Simulation summary

[LAK on r²SCAN geometries] a-In–Ga–Zn–O with cation ratio In:Ga:Zn = 5:1:3, O atom (bonded to 4 In; to 3 In without the defect; 3.94 Å from the defect) at an O vacancy (charge 0; the missing O was bonded to 3 In and 1 Zn; nearest metals In at 1.7 Å, In at 1.9 Å, Zn at 2.2 Å, In at 2.7 Å and In at 3.5 Å) (remark: such values missed their lab check; a learned potential made the glass): quadrupole coupling C_Q of ¹⁷O = 2.94 MHz
[r²SCAN+rVV10] clean (110) facet of W, bis(ethylcyclopentadienyl)ruthenium adsorbed, slab cell with a surface area of 1.13 nm² (remark: crowded by its periodic images; the adsorbed molecule has a nearly broken bond): molecular adsorption energy (negative if bound) = -4.36 eV
[r²SCAN+rVV10] hydroxylated α-Al₂O₃(0001) surface (15.3 bridging OH nm⁻²), reaction O-SiMe3* + Al2Me6 → O-Al2Me5* + SiMe4 (inhibitor's displacement; following O-H* + SiMe3(NMe2) → O-SiMe3* + HNMe2; the grafted Si is bonded to one O of the surface), lateral cell area of 1.37 nm² (remark: not checked against measurements; a higher saddle may lie on the way; a lower path may exist; crowded by its periodic images; other bonds change too): activation barrier (from the adsorbed state) = 2.65 eV, transition-state energy (relative to the separated reactants) = 1.90 eV, reverse barrier (from the adsorbed products) = 3.07 eV, overall barrier (largest rise from any state to a later one, desorption included) = 2.65 eV
[r²SCAN+rVV10] La-doped wurtzite AlN with La on 16.7% of cation sites, (0001) film, biaxial strain ε = +1%, one quasi-random cation arrangement in an Al₄₀La₈N₄₈ cell (remark: this method missed its lab check): optical permittivity perpendicular to c = 5.14, optical permittivity along c = 5.23
[ωB97X-D3(BJ)] gas-phase ligand-exchange reaction RhCl₃ + Al(C₂H₅)₃ → Rh(C₂H₅)Cl₂ + Al(C₂H₅)₂Cl: Al-Cl distance (new bond in the second product) = 2.11 Å, Al-Cl Mayer bond order (new bond in the second product) = 1.14, Hirshfeld charge on the Al in the second product = 0.56 e
[a collision-limit estimate on PBE0-D3(BJ)] the gas-phase reaction Sb(vinyl)Cl2 → SbCl2 + vinyl (remark: not checked against measurements): log10 of an upper bound on the high-pressure rate constant in s⁻¹ (200 °C) = -10.6, log10 of an upper bound on the high-pressure rate constant in s⁻¹ (300 °C) = -5.5, log10 of an upper bound on the high-pressure rate constant in s⁻¹ (400 °C) = -1.9
[transition-state theory on HSE06-D3(BJ)//r²SCAN+rVV10 (no better than guessing on published processes)] bare Si(100)-p(2x2) slab with buckled dimers compared with an amorphous Al₂O₃ slab terminated by 7.2 OH per nm², initial uptake of methylsilane with no inhibitor, precursor partial pressure 10 Pa (remark: r2SCAN+rVV10 missed its lab check on sticking probabilities; first steps on ideal surfaces, not a film's selectivity; one patch of a glass that a learned potential made; the slab has a lower form; this approach missed its lab check on selectivity; uptake on Al2O3 may be too high; uptake on bare Si may be too low): log10 of the uptake rate on bare Si over that on Al2O3 (400 °C) = 5.4, log10 of the uptake rate on bare Si over that on Al2O3 (500 °C) = 4.8
[r²SCAN] planar-constrained hexagonal h-AlN with 8.33% of the cations replaced by Zn and 8.33% by Si, +3% biaxial strain relative to the wurtzite phase's (0001) plane, one Al₄₀Zn₄Si₄N₄₈ SQS cell (remark: not checked against measurements): lattice constant a = 3.198 Å, lattice constant c = 4.307 Å
[HSE06-D3(BJ) on r²SCAN+rVV10 geometries] single Kr atom on a pristine freestanding hexagonal SiO₂ bilayer, in its well within the opening: calculated gap between the filled and empty levels at Γ (in a periodic sheet of 84 atoms) = 7.42 eV
[PBE0-D3(BJ)/SMD//B3LYP-D4 with no outer waters] [MoO₂Cl₂(H₂O)₂](aq) (distorted Oh, singlet) → [MoO₂Cl₂(H₂O)](aq) (TBP, singlet), balanced with H2O(l) (remark: not checked against measurements): standard Gibbs energy change at 25 °C = 14.7 kJ/mol
[HSE] interstitial hydrogen in amorphous indium zinc oxide (In:Zn = 1:2), 156-atom cell, configuration 4, Fermi energy at the conduction band edge, ½H₂ reference (remark: a learned potential made the glass; the activation energy is too high, to judge by measurements): lowest formation energy plus long-range migration barrier (charge +1) = -0.09 eV
[PBE0-D3(BJ)//ωB97X-D3(BJ)] gas-phase dissociation MgH(tBu) → MgH + tBu (remark: not checked against measurements): bond dissociation energy at 0 K = 1.81 eV
[r²SCAN] β-Si₃N₄, (Ti_Si + P_Si) complex, charge +1, C1 symmetry, atom: the defect's P, with 4 N as neighbours: single-atom (Einstein) wavenumber (stiffest axis, with all other atoms held) = 671 cm-1, single-atom (Einstein) wavenumber (middle axis, with all other atoms held) = 638 cm-1, single-atom (Einstein) wavenumber (softest axis, with all other atoms held) = 593 cm-1
[PBEsol on r²SCAN geometries] interstitial Ru in amorphous Ru₄₆W₂₈N₂₆, starting positions at the largest voids, after relaxation, mean over sites (remark: not checked against measurements; a learned potential made the glass; the glass settled further at some sites): solution energy (against bulk Ru) = 0.67 eV
[PBEsol on HSE06 geometries] monoclinic HfO₂, point defect Zr_Hf, charge -1, spin 1/2, about C1 symmetry, nucleus: Hf with 7 O at 2.05 to 2.25 Å, 5.77 Å from the atom with the most spin: net spin on the atom (in its Voronoi cell) = 0.009 electrons
[ωB97M-V//ωB97X-D3(BJ)] the gas-phase dissociation OiPr⁻ → iPr⁻ + O, parent molecule: isopropoxyl radical (remark: not checked against measurements): dissociation energy at 0 K = 5.98 eV
[GGA-PBEsol] monoclinic P21/c Hf₀.₅Zr₀.₅O₂ with uncompensated V_O on 1.56% of the O sites, film constrained in plane to the (111) net of the polar phase, biaxially strained by 0%, own lowest-energy orientation, alloy modeled by one Hf₁₆Zr₁₆O₆₃ SQS (remark: not checked against measurements; the monoclinic phase is strongly distorted): mean static permittivity (at fixed strain) = 24.9, static permittivity normal to the film (at fixed strain, with its long axis at about 55° to the film's normal, its twofold axis at about 55° to the film's normal and the normal within its acute angle) = 21.7, mean optical permittivity = 5.31, lowest principal static permittivity (at fixed strain) = 16.8, middle principal static permittivity (at fixed strain) = 23.5, highest principal static permittivity (at fixed strain) = 34.3
[r²SCAN+rVV10] MeSO3H adsorbed on α-cristobalite SiO2(101) with 2.4 OSiMe3 and 2.4 OH per nm², coverage 0.61 × 10¹⁴ cm⁻², molecular state (remark: distant slab atoms move, so it may depend on the cell's size; one of several forms of this termination): net Bader charge on the adsorbate = -0.03 e, vacuum level shift on adsorption = 0.08 eV
[CCSD(T)//ωB97X-D3(BJ)] gas-phase reaction HF + SiH(NH2)3 → H2 + SiF(NH2)3, second reactant: a molecular model of a hydride on nitride; surface modeled: silicon nitride (remark: not checked against measurements): activation enthalpy at 298 K (from separated reactants, singlet path) = 90.1 kJ/mol
[ωB97M-V/SMD//B3LYP-D4] third transition state in the aqueous cleavage of the Si-F bond of SiF3-F by HO2⁻ (keeping its O-O bond), 3 further explicit waters, etchant at 1 mol/L, associative path; at this point: 3 H transfers: Si-F Wiberg bond order (bond to the leaving group) = 0.50, intrinsic atomic orbital charge on the central Si = 1.96 e, intrinsic atomic orbital charge on the leaving F = -0.66 e
[r²SCAN-D4/SMD//B3LYP-D4] formation of H₂O and GeH(OH)₂(OGeH₃) from H₂O₂ and GeH(OH)₂(GeH₃) in aqueous solution, 1 M in pure H2O, no dissociation, no explicit solvent waters (remark: checked against only a few measurements): Gibbs energy of reaction at 25 °C = -367.5 kJ/mol
[optB88-vdW//rev-vdW-DF2] reaction Ru(CH2CHCHCH2)(CO)3(g) + 11/2 O2(g) → Ru(s) + 7 CO2(g) + 3 H2(g) (remark: this method missed its lab check, putting depositions too far uphill): electronic reaction energy = -23.05 eV, reaction free energy with each gas at 1 bar (200 °C) = -25.06 eV, reaction free energy with each gas at 1 bar (300 °C) = -25.40 eV, reaction free energy with each gas at 1 bar (400 °C) = -25.76 eV
[r²SCAN] O-vacancy defect in an a-In-Zn-O film composition of In:Zn = 1:1 (atomic), 162-atom cell, configuration 1, Fermi energy at the conduction band edge, ½O₂ reference (remark: a learned potential made the glass; not checked against measurements): formation energy at the most stable site (charge 0) = 2.58 eV
[ωB97M-V//ωB97X-D3(BJ)] gaseous GaMe(OSiMe3), name: methyl(trimethylsiloxo)gallium: Ga 4s share of the extra electron's orbital in the relaxed anion = 32 %, Ga 4p share of the extra electron's orbital in the relaxed anion = 27 %, C 2p share of the extra electron's orbital in the relaxed anion = 19 %, O 2p share of the extra electron's orbital in the relaxed anion = 7 %, C 2s share of the extra electron's orbital in the relaxed anion = 4 %, share of the extra electron's orbital in the relaxed anion that lies outside the free atoms' occupied shells = 7 %